Simulation summary

[r2SCAN] Sr2AgZnF8 in P-1, #2: bulk modulus = 51 GPa